When Lu5Si3C in P63/mcm, #193 (r2SCAN structure) is calculated with LAK, the v_F (Fermi-surface average) is 3.02 ×10⁵ m/s.